| Crystal | Symmetry | Case | Method | Remark | Result |
|---|---|---|---|---|---|
| rock-salt MgTe | - | - | PET-OMat-S+D3(BJ) (machine-learned potential) | - | E − E(P3̄m1) -81.53 meV per atom |
| chalcopyrite ZnSnAs₂ | I4̄2d | -0.75% equibiaxial strain in (001) | N12 | - | strain-induced change in total energy 0.868 meV per atom; average in-plane normal stress (+ tensile, − compressive) -0.679 GPa |
| CsMg3CdP3 | Pmm2 | - | MACE-MPA-0 (machine-learned potential) | without LO-TO splitting | highest optical phonon frequency at Γ 319 1/cm |
| La2FeAlSe6 | Fm-3m | - | r2SCAN+rVV10 | - | density of states within about 0.2 eV of the Fermi energy 0.548 states/eV per atom; spin polarisation of the electronic states near the Fermi level -34.74 %; highest spin moment of any atom 3.244 Bohr magnetons |
| C4 S6 | P2₁/c | - | r2SCAN+D3(BJ) | doubtful | average electron effective mass 1.71 m_0 |
| PbSiTeO6 | P-6c2 | - | r2SCAN meta-GGA | - | V/N 13.1 Å^3/atom |
| Nb10 Pb7 | P3̄1m | -1.6% equibiaxial strain in (0001) | HISS | - | theoretical band-gap energy 0.00 eV |
| Be1 Hg1 S2 | R3m | - | PET-OMAD-S (machine-learned potential) | - | E_f -0.52 eV per atom |
| ordered Al₂Si₀.₅Ge₀.₅S₅ | P1 | - | PET-OMat-S (machine-learned potential) | - | Voigt–Reuss–Hill shear modulus 17.39 GPa; modulus of elasticity (Hill average) 41.75 GPa; Poisson's ratio (Hill) 0.201; longitudinal wave speed cL in a polycrystal 4.590 km/s; polycrystalline transverse sound velocity 2.809 km/s; θD from the mean sound velocity 316.1 K |
| Cd3 S1 Te2 | Imm2 | - | GGA-PBEsol | - | Voigt–Reuss–Hill shear modulus 15.01 GPa; modulus of elasticity (Hill average) 40.69 GPa; Poisson's ratio (Hill) 0.355; longitudinal wave speed cL in a polycrystal 3.451 km/s; polycrystalline transverse sound velocity 1.635 km/s |
| Ge1 Si1 Ta1 | P3₁12 | under uniaxial strain of -2.4% in the [0001] direction, other dimensions fixed | GGA-PBEsol | - | density of states within about 0.2 eV of the Fermi energy 0.334 states/eV per atom; strain-induced change in total energy 13.24 meV per atom; uniaxial stress (tension positive) -12.23 GPa |
| B2 Fe1 Ir1 Lu1 | I4̄m2 | - | MVS | - | density of states within about 0.2 eV of the Fermi energy 0.429 states/eV per atom |